Simulation summary

1. gaseous Hf(NEt2)⁺, singlet, cation of: (diethylamido)hafnium: ωB97M-V//ωB97X-D3(BJ) S–T gap E_triplet − E_singlet (without ZPVE) 0.59 eV
2. disordered RuO2 layer on Ru(0001), with 3.8 OH per nm² (a model of ruthenium's native oxide), reaction O-H* + HfCl4 → O-HfCl3* + HCl at a full inhibitor layer of acetylacetone (enol) (bound by Hacac + OH* → C5H7O2* + H2O; 2.5 per nm²), cell footprint 1.57 nm², gas pressure set to 10 Pa: transition-state theory on rev-vdW-DF2//r²SCAN+rVV10 (remark: not checked against measurements; from a constrained structure, not a true saddle; its electronic state is in doubt; one patch of a glass that a learned potential made; the true top may be higher; with estimated vibrations) Arrhenius Ea of the reaction from the adsorbed state at 250 °C 0.63 eV, log10 of the first-order rate constant for reaction of the adsorbed species, in s⁻¹, at 250 °C 7.1, lg of the reactive collision probability at the surface at 250 °C 0.0
3. gaseous Ru(CO)4(NCMe), name: (acetonitrile)tetracarbonylruthenium: ωB97M-V without VV10//ωB97X-D3(BJ) electric dipole moment 7.45 D
4. isolated HCl molecule on defect-free, free-standing hexagonal bilayer SiO2, at the maximum of the minimum-energy path through the sheet: r²SCAN+rVV10 largest harmonic wavenumber from the guest-only partial Hessian (sheet frozen) 2863 cm⁻¹, 2nd highest harmonic vibrational frequency of the guest (sheet fixed) 458 cm⁻¹, 3rd highest harmonic normal-mode frequency of the guest with all host atoms frozen 334 cm⁻¹, 4th highest harmonic wavenumber of the guest species (membrane atoms fixed) 259 cm⁻¹, 5th highest harmonic wavenumber of the guest species (membrane atoms fixed) 165 cm⁻¹, imaginary vibrational frequency along the pathway with the membrane atoms frozen 139 cm⁻¹
5. amorphous Ga2O3, O atom (bonded to 3 Ga at 1.83 to 2.11 Å), defect-free, quenched sample 2: r2SCAN meta-GGA (remark: such values missed their lab check; a learned potential made the glass) ¹⁷O quadrupole coupling C_Q (eQV_zz/h) -3.98 MHz, EFG tensor asymmetry 0.52
6. isolated HfO2(101) slab of 6 cation layers cleaved from the bulk polar orthorhombic Pmn21 phase, indexed on a 3.4 × 5.1 × 3.8 Å cell, with 1 × (OH⁻ added on the positive face and H⁺ added on the negative face) per 26 Å² cell, faces named by its polarization as cut: r²SCAN+rVV10 (remark: not checked against measurements; the film left that phase as it relaxed, and what it became depends on the search) average cation Bader charge in cation layer 1 (counted from the positive polar surface) 2.62 e, average cation Bader charge in cation layer 2 (counted from the positive polar surface) 2.66 e, average cation Bader charge in cation layer 3 (counted from the positive polar surface) 2.66 e, average cation Bader charge in cation layer 4 (counted from the positive polar surface) 2.66 e, average cation Bader charge in cation layer 5 (counted from the positive polar surface) 2.65 e, average cation Bader charge in cation layer 6 (counted from the positive polar surface) 2.60 e
7. RuO3/Ru(10-11) adsorption system: rev-vdW-DF2 shortest Ru(adsorbate)–Ru(surface) bond length 2.45 angstrom, closest O(ads)–Ru(surf) contact 2.02 angstrom, longest Ru–O bond in the adsorbed species 2.02 angstrom
8. Ir(cyclo[CCHCHCHCH])(CO)2 adsorbed on Si-terminated IrSi(011) (axes b < a < c): rev-vdW-DF2 (remark: this method missed its lab check) formation energy (reference phases: Ir(s), CH4(g), H2O(g), H2(g)) 7.96 eV
9. pristine AlN(10-10), F atom (bonded to Al of the surface; F-surface Al 1.68 Å) of reacted SF6 (split into F3S (on N) and 3 × F (on Al)), at a coverage of 1.08/nm²: PBEsol ΔSCF on r²SCAN+rVV10 geometries (remark: not checked against measurements; other products may be lower) F 1s CLS vs. S-bonded F in gas-phase SF6 -6.04 eV
10. EI fragmentation AlH2(NCO) + e⁻ → [NCO]⁺ + AlH2 + 2e⁻ (gas phase): PBE0-D3(BJ)//ωB97X-D3(BJ) (remark: not checked against measurements) 0 K thermochemical threshold energy 16.91 eV
11. wurtzite GaN in P63mc, Ti on Ga's site, with the pure elements as reservoirs: r²SCAN with HSE06 band edges (remark: not checked against measurements) formation energy with the Fermi level at midgap -2.18 eV, energetically most favorable charge state, Fermi level halfway between VBM and CBM 1 e
12. CaSi2 in R-3m, C on Si's site, the 6c Si site whose nearest neighbor is Si at 2.38 Å: r²SCAN + defect scattering theory (remark: not checked against measurements) orientationally averaged specific residual resistivity (dilute limit) 40.1 μΩ cm per at.%, specific residual resistivity along the a axis (dilute limit) 28.1 μΩ cm per at.%, residual resistivity increase per at.% of defects along [001], dilute limit 64.1 μΩ cm per at.%
13. isolated neutral Na–Hf diatomic system, lowest-energy state found, with respect to the isolated atoms: scalar-relativistic ωB97M-V (remark: not checked against measurements) E_int at R = 0.6 Å 626.9 eV, E_int at R = 0.7 Å 358.7 eV, E_int at R = 0.8 Å 217.7 eV
14. gaseous Hf(NMe2)2(OMe), name: bis(dimethylamido)(methoxo)hafnium: ωB97X-D3(BJ) zero-point energy 5.567 eV
15. conversion of the ring species cyclo[CH2CH2CH2CH2CH2CH]* to cyclo[CH2CH2CH2CH2CHCH]* with release of H* onto Rh(211): RPBE//rev-vdW-DF2 (remark: not checked against measurements) ΔE of reaction with adsorbates at infinite separation -0.38 eV
16. amorphous 1:1:2 indium-gallium-zinc oxide, In atom (neighbours O at 2.09, 2.11, 2.16, 2.20 and 2.21 Å; nearest metal In at 3.03 Å; 6.34 Å from the defect) at an O vacancy holding one H (charge 0; as H on metal; the missing O was bonded to 2 Ga and 1 Zn; nearest metals In at 1.9 Å, Zn at 2.2 Å, Ga at 2.7 Å, In at 3.0 Å and Ga at 3.1 Å): LAK on r²SCAN geometries (remark: not checked against measurements; a learned potential made the glass; it may ionize in a larger cell; the isotropic part lacks core polarization; this form is never the stable one in HSE06) isotropic ¹¹⁵In HFCC 48.6 MHz, ¹¹⁵In hyperfine coupling tensor principal component (smallest in magnitude) 48.1 MHz, ¹¹⁵In hyperfine interaction along the principal axis of second-strongest coupling 48.1 MHz, ¹¹⁵In hyperfine coupling tensor principal component (largest in magnitude) 49.5 MHz
17. CNH* dissociation to CN* + H* at the (321) surface of molybdenum: r²SCAN+rVV10//rev-vdW-DF2 (remark: the same calculation in rev-vdW-DF2 missed its lab check) activation barrier relative to the adsorbed reactant 1.01 eV
18. t-ZrO2:Al (P42/nmc) with 6.25% Al on the cation sublattice and 1.56% charge-compensating V_O on the O sublattice, epitaxially strained to the (001) plane of the polar phase at -2% biaxial strain, in its own lowest-energy orientation, single Zr30Al2O63 SQS: HSE06 on r²SCAN+rVV10 geometries (remark: not checked against measurements) HOMO offset relative to the polar Pca2_1 film, with levels aligned at the anions -0.20 eV, conduction band edge relative to that of the polar Pca21 film, with levels aligned at the anions 0.09 eV
19. Br2 adsorbed on bare Si(100), with buckled dimers (p(2×2)), coverage 0.85 per nm², reacted: split into 2 × Br (on Si), 1 Br-Br bond opened: r²SCAN+rVV10 adsorption energy contribution from nonlocal vdW correlation -0.20 eV
20. a-Al2O3 (7.2 OH/nm²), reaction W(CO)6 → W(CO)5* + CO, 1.11 nm² surface unit cell: r²SCAN+rVV10 (remark: this method missed its lab check on barriers; includes a surface proton's move; one patch of a glass that a learned potential made; other bonds change too; the slab has a lower form) activation energy Ea referenced to the adsorbed state 1.35 eV
21. bare TiN(100), reaction Ru(tmm)(CO)3 → Ru(tmm)(CO)2* + CO* (Ru(tmm)(CO)3 = tricarbonyl(trimethylenemethane)ruthenium) at a full inhibitor layer of CF3COOH (bound by CF3COOH → C2O2F3* + ½ H2; 5.6 per nm²), less one molecule per cell,, 1.78 nm² cell: optB88-vdW//r²SCAN+rVV10 (remark: not checked against measurements) reaction energy from the separated reactants to the adsorbed products 0.33 eV
22. isolated slab of 8 cation layers cleaved from bulk Fm-3m fluorite CeO2 parallel to (110), double-sided HF adsorption, 2 per side per 42 Å² cell: r²SCAN+rVV10 (remark: not checked against measurements; sensitive to the arrangement of H) average Bader charge per cation in cation layer 1 from the higher-E_vac surface 2.43 e, average Bader charge per cation in cation layer 2 from the higher-E_vac surface 2.39 e, average Bader charge per cation in cation layer 3 from the higher-E_vac surface 2.39 e, average Bader charge per cation in cation layer 4 from the higher-E_vac surface 2.38 e, average Bader charge per cation in cation layer 5 from the higher-E_vac surface 2.38 e, average Bader charge per cation in cation layer 6 from the higher-E_vac surface 2.39 e
23. monoclinic ZrO2(-111), hydroxylated (4.5 bridging OH per nm²), reaction [C4H8O]H* + HfCl4 → [C4H8O]HfCl3* + HCl at a full inhibitor layer of butanal (bound by butanal + H* → C4H9O*; 3.0 per nm²), less one molecule per cell,, cell footprint 1.33 nm², gas pressure set to 10 Pa: transition-state theory on ωB97M-V//r²SCAN+rVV10 (remark: not checked against measurements; an unconfirmed saddle; with estimated vibrations) log10 of the first-order rate constant for reaction of the adsorbed species, in s⁻¹, at 250 °C -11.0
24. cubic NiSi2 (nickel disilicide) in Fm-3m, isolated 3.11 nm thick (111) slab, 30 atomic layers, Si termination top and bottom, bulk-truncated d12(Si–Ni) = 0.78 Å: RPBE on rescaled r²SCAN geometries N(EF) 0.300 states/(eV atom)